First-principles data

| compound | functional | molybdenum-nitrogen distance in the activated complex (bond being broken) [Å] | forming N-H bond distance at the TS [Å] | imaginary frequency of the transition state (magnitude, rigid slab) [cm-1] | net Bader charge of the adsorbate at the transition state [e] | ZPE(TS) − ZPE(reactant state) [eV] |
|---|---|---|---|---|---|---|
| reaction Mo(N(CH3)2)4(NH)* + H* → Mo(N(CH3)2)3(NH)* + HN(CH3)2* on Mo/N-terminated β-Mo2N(001) | rev-vdW-DF2 | 3.17 | 1.41 | 1122 | -1.19 | 0.00 |